[rev-vdW-DF2] the reaction Ta(NH)F3* → Ta(HF)NF2* on N-terminated ε-TaN(10-11) (remark: this method puts whole depositions too far uphill): energy change of the surface reaction, each species adsorbed on its own = 1.60 eV
[rev-vdW-DF2//r2SCAN+rVV10] a-Si₃N₄ with 4.3 NH₂/nm² and 4.3 NH/nm², reaction N-H* + PCl3 → N-PCl2* + HCl, 1.16 nm² surface unit cell (remark: not checked against measurements; its edge-sharing tetrahedra may be unusually reactive; one patch of a glass that a learned potential made; the slab has a lower form): reaction energy between isolated reactants and isolated products = -0.65 eV
[RPBE//rev-vdW-DF2] surface reaction CH₃C(C)C(C)CH₃_ads → CH₃C(C)C(C)CH₂_ads + H_ads on single-crystal Ru(0001) (remark: not checked against measurements): energy change of the surface reaction, each species adsorbed on its own = 0.14 eV
[optB88-vdW//rev-vdW-DF2] surface decomposition of CH₃C(CH)C(CH₂)CH₂* to CH₃C(C)C(CH₂)CH₂* + H* on the Al termination of RuAl(100) (remark: not checked against measurements): energy change of the surface reaction, each species adsorbed on its own = 0.98 eV
[rev-vdW-DF2//r2SCAN+rVV10] Mo(110) with a terrace O density of 0.9 per nm², etch step *MoO2 + *O → MoO3(g) (the Mo is an adatom, and takes O from the terrace), surface unit cell of 1.12 nm² (remark: not checked against measurements; its electronic state is in doubt): E_rxn to the isolated products = 6.92 eV, ΔE_rxn (to adsorbed products) = 0.83 eV, product desorption energy = 6.09 eV
[RPBE//rev-vdW-DF2] SiIN(CH₃)₂* → SiN(CH₃)₂* + I* on C49 TiSi₂(021) (Si-terminated, a < c < b setting) (remark: not checked against measurements): energy change of the surface reaction, each species adsorbed on its own = -0.68 eV
[RPBE//rev-vdW-DF2] reaction Ir(Cp)* + H* → Ir* + CpH* on Al/Ir-terminated IrAl(110) (remark: this method puts whole depositions too far uphill): energy change of the surface reaction, each species adsorbed on its own = 1.21 eV
[optB88-vdW//rev-vdW-DF2] TiNI₂* + H* → TiNI* + HI* on TiN(100) (N/Ti termination) (remark: this method puts whole depositions too far uphill): energy change of the surface reaction, each species adsorbed on its own = 2.33 eV